Computed values

ZrTiMoCo (space group P4mm)
functional: PET-OMat-S (machine-learned potential)
ΔE_f: -0.17 eV/atom

Ta2NbMo3 (space group I4/mmm), 67% unlike-species pairs, I4/mmm ordering
functional: DFT (PBEsol)
density of states within about 0.4 eV of the Fermi energy: 0.731 states/eV per atom
energy relative to the P4/mmm ordering: 0.592 meV per atom